Ga4Se3S5 (space group No. 1) / GGA-PBEsol / electron effective mass 0.24 electron masses
HfZr3O8 (space group P1) / LDA / electron effective mass 1.45 electron masses
HgLi2SiS3Te (space group No. 8) / r2SCAN+D3(BJ)-ATM / electron effective mass 0.23 electron masses
RaBaSe2 (space group No. 59), superlattice with a 2 + 2 repeat / GAM (remark: doubtful) / electron effective mass 0.46 electron masses
MoW3O8 (space group No. 25) / HLE17 / electron effective mass 0.72 electron masses
InGeSbS (space group No. 156) / rev-vdW-DF2 (remark: doubtful: the gap is so narrow that the bands may be inverted) / electron effective mass 0.21 electron masses
SnCaPb2Te4 (space group No. 10) / GGA-PBEsol (remark: doubtful) / electron effective mass 0.12 electron masses
HgInF3 (space group No. 221) / TASK / electron effective mass 0.67 electron masses
HgBaS2 (space group No. 166) / GGA-PBEsol / electron effective mass 0.41 electron masses
RbMgRhH6 (space group F-43m) / mBEEF / electron effective mass 0.78 electron masses
CsK2InCl6 (space group R-3) / GGA-PBEsol / electron effective mass 0.70 electron masses
Rb2MgZnSTe2 (space group Cm) / LDA / electron effective mass 0.20 electron masses
Sc3InY2N6 (space group Pmmm) / r²SCAN / electron effective mass 0.31 electron masses
CdMg4S5 (space group No. 119) / GGA-PBEsol / electron effective mass 0.24 electron masses
LaLiS2 (space group No. 160) / WC (remark: doubtful) / electron effective mass 1.11 electron masses
Mg2GeO4 (space group No. 164) / GGA-PBEsol / electron effective mass 0.37 electron masses
Au2CuPS4 (space group I-4) / GGA-PBEsol (remark: doubtful: the gap is so narrow that the bands may be inverted) / electron effective mass 0.08 electron masses
TiCs2TeO6 (space group No. 225) / LDA / electron effective mass 0.46 electron masses
Ac4Se3SCl4 (space group No. 215) / EV93 / electron effective mass 0.77 electron masses
Fr2Li3I2Br3 (space group C2/m) / SOGGA / electron effective mass 0.30 electron masses
Li4RbCsSb2 (space group No. 25) / HSE / electron effective mass 0.25 electron masses
SrSnSe2 (space group R-3m) / MS-B86bl / electron effective mass 0.24 electron masses
SnCdPb2S4 (space group No. 160) / BLYP (remark: doubtful) / electron effective mass 0.30 electron masses
Mg3BeO4 (space group No. 121) / MS-PBEl / electron effective mass 0.37 electron masses
TaCa2N3 (space group No. 15) / LDA / electron effective mass 0.46 electron masses
MgIn2Te4 (space group I4/m) / mBEEF / electron effective mass 0.30 electron masses
Ga2Ag2SeSTe2 (space group No. 5) / r²SCAN / electron effective mass 0.12 electron masses
Zn6Se5S (space group No. 157) / r²SCAN / electron effective mass 0.14 electron masses
AlIn2As2P (space group No. 8) / vdW-DF-cx / electron effective mass 0.06 electron masses
Zn4Cd3Se7 (space group No. 160) / r²SCAN / electron effective mass 0.11 electron masses
VTaSr3O8 (space group No. 160) / r2SCAN+D3(BJ)-ATM (remark: doubtful) / electron effective mass 5.76 electron masses
Rb3CuI2 (space group Immm) / LAK (remark: doubtful) / electron effective mass 0.75 electron masses